Task: estimate the r²SCAN result for the (0 1 0) surface plane of Ta2O5 (tantala) (space group Cmmm) (d_slab = 13.0 Å).
Answer: surface formation energy 0.79 J m-2

Task: estimate the PET-OMat-S (machine-learned potential) result for the (010) surface of TaWMo (space group Fmm2) (4.6 Å film).
Answer: surface formation energy 2.68 J m-2

Task: estimate the MACE-MPA-0 (machine-learned potential) result for the (10-10) surface of CaMgS2 (space group R-3m) (4.5 Å film).
Answer: surface formation energy 0.73 J m-2

Task: estimate the GGA-PBEsol result for the (1 1 0) surface plane of galena (lead(II) sulfide) (space group Fm-3m) (d_slab = 18.8 Å).
Answer: surface formation energy 0.49 J m-2

Task: estimate the revPBE result for the (0 0 1) surface plane of MgSiO3 (magnesium metasilicate) (space group C2/m) (d_slab = 22.1 Å) (remark: doubtful: it includes the strain energy of another functional's geometry).
Answer: surface formation energy 1.54 J m-2

Q: What does SevenNet-0 (machine-learned potential) give for a chalcopyrite copper aluminum telluride(1 1 0) slab (d_slab = 6.5 Å)?
A: The surface formation energy is 0.23 J m-2.

Task: estimate the GGA-PBEsol result for a wurtzite boron nitride(11-20) slab (d_slab = 5.1 Å).
Answer: surface formation energy 2.48 J m-2

Task: estimate the CHGNet 0.3.0 (machine-learned potential) result for the (010) surface of Pb2SeTe (space group Pmc21) (15.0 Å film).
Answer: surface formation energy 0.17 J m-2